Calculated properties

Calculations on migration of the Zn interstitial in sapphire (alumina) (path: the lowest for long-range travel, charge +2) with DFT-r2SCAN (remark: a rival form or path lies close; not checked against measurements) yield a migration volume (positive if pressure raises the barrier) of 9.2 Å^3, a strain derivative of the migration barrier for biaxial strain in the (001) plane (tensile positive) of 16 meV/%, a lowest (signed) strain coefficient of the migration energy among orientations, under uniaxial tension along [100] of -17 meV/% and a largest (most positive) strain coefficient of the migration energy among orientations, under uniaxial tension along [100] of 25 meV/%.
With DFT-HSE06, we obtain for Al_Si in 4H-silicon carbide (space group No. 186) (4H polytype, charge 0, spin 1/2, on the hexagonal site of Si, about C1 symmetry, nucleus: Si with 4 C at 1.86 to 1.90 Å, 1.86 Å from the atom with the most spin) (remark: the cell is far too small for this state; sensitive to the k-mesh; rough, as it's sensitive to the k-mesh; the isotropic part lacks core polarization) an A_iso(²⁹Si) of 15.2 MHz and a ²⁹Si anisotropic HFCC A_aniso (A∥ = A_iso + 2A_aniso) of -1.61 MHz.
Calculations on an ordered alloy with Ga on 1 of 2 Al sites in AlN (space group P63mc) (wurtzite structure, neutral AlGaN2 cell of symmetry P3m1, Ga fills whole (0001) planes, in tension along [0001], other stresses relaxed) with DFT-r2SCAN yield a strain energy at 1% tensile strain of 1.2 meV atom⁻¹, a strain energy at 2.5% tensile strain of 7.7 meV atom⁻¹, a strain energy at 5% tensile strain of 30.9 meV atom⁻¹, a strain energy at 7.5% tensile strain of 68.2 meV atom⁻¹, a strain energy at 10% tensile strain of 117.6 meV atom⁻¹ and a strain energy at 12.5% tensile strain of 176.1 meV atom⁻¹.
With HSE06 on r2SCAN+rVV10 geometries, we obtain for layered hexagonal AlN alloyed with Sc (41.7% of the cation sublattice), flat layers imposed (pinned to the wurtzite polymorph's (0001) surface mesh, biaxial in-plane strain of -1%, cation disorder from a single Al28Sc20N48 SQS) (remark: this method missed its lab check) a computed bandgap energy (counting any defect levels) of 2.29 eV.
Calculations on Cu(111)-supported Ir4 cluster (putative global minimum, unreacted with the surface) with RPBE (remark: the same calculation in r2SCAN+rVV10 missed its lab check; a larger cell may hold a lower, longer shape) yield an E_b = [n E_adatom/slab − E_cluster/slab − (n − 1) E_slab]/n of 1.28 eV, an E_detach (one atom to an isolated adatom) of 2.10 eV, an energy per atom relative to the bulk metal of 1.66 eV, an E_b = (E_slab + n E_atom − E_cluster/slab)/n of 4.87 eV and an energy to split into supported clusters of 2 and 2 atoms of 2.37 eV.
With HSE06 on r2SCAN geometries, we obtain for interstitial Be in amorphous Si3N4 (0 charge state, average over supercells) (remark: not checked against measurements; a learned potential made the glass; the guest binds to a flaw of the glass in some cells; a lower path may be missing) a diffusion barrier for 10 Å of travel starting at the global-minimum site of 3.20 eV.
With CCSD(T)//ωB97X-D3(BJ), we obtain for the gas-phase dissociative ionization e⁻ + GeHMe2Cl → GeHMeCl⁺ + CH3 + 2 e⁻ (remark: not checked against measurements) a thermochemical threshold E_th(0 K) of 10.86 eV.
With HISS, we obtain for an N vacancy near the Si3N4/Al0.25Ga0.75N interface, polar faces of Al0.25Ga0.75N (2.3 Å deep in a-Si3N4 on N-face Al0.25Ga0.75N (000-1), interface 2, 3 Si neighbours) (remark: one site in one model; a metastable level in HSE06; the glass itself may hold the carrier; the defect moves or rebonds away from this site; not converged with the cell's size; the same calculation in HSE06 missed its lab check) a -2/-3 trap level above the Al0.25Ga0.75N valence band edge of 4.59 eV.
Calculations on the gas-phase ion-pair formation e⁻ + GaF3(OMe2) → GaF3⁻ + Me2O⁺ + e⁻ with PBE0-D3(BJ)//ωB97X-D3(BJ) (remark: not checked against measurements) yield a thermochemical threshold E_th(0 K) of 8.94 eV.
Calculations on an O atom (bonded to 1 In, 1 Ga and 2 Zn; 3.90 Å from the defect) at interstitial H (charge -1; as a hydroxyl; nearest metals Ga at 2.6 Å, Zn at 2.6 Å, Zn at 2.8 Å, In at 2.9 Å and In at 3.1 Å) in amorphous InGaZnO4 (a-InGaZnO4) with DFT-r2SCAN (remark: not checked against measurements; a learned potential made the glass; metals trap two of the electrons, and in HSE06 such forms are almost never as stable as charge +1; without the cell's charged background, about 0.2 eV higher per unit of positive charge; with the core hole its sign may differ) yield an initial-state O 1s core-level binding energy shift relative to the O average in the defect-free film of -0.33 eV and an initial-state O 1s core-level shift (CLS) from the same atom's binding energy in the pristine structure of -0.08 eV.
Calculations on a recoil event initiated on the silicon sublattice of silicon (space group No. 227) (E_PKA = 20.6 eV, one run, T = 0 K, 144 atoms, CN = 4 (Si), initial velocity along [0.72 1 0.27], 24° off the PKA→bonded neighbor vector, impact parameter b = 1.0 Å to Si 2.1 Å ahead) with DFT-r2SCAN (remark: not checked against measurements) yield a highest potential energy of any trajectory frame, referenced to the ideal crystal of 17.72 eV.
Calculations on the reaction Mo(CH2CHCH2)Cp(CO)2* → Mo(CH2CHCH2)Cp(CO)* + CO* on Mo(110) precovered with 1.1 (Cp) per nm² (surface cell area 1.75 nm²) with harmonic transition-state theory on optB88-vdW//rev-vdW-DF2 (remark: the same calculation in rev-vdW-DF2 missed its lab check on clean surfaces' barriers; may be too fast, as any rise to the separated fragments isn't counted) yield a log10 of the reactive sticking coefficient at 300 °C, neglecting site blocking by the layer of 0.0.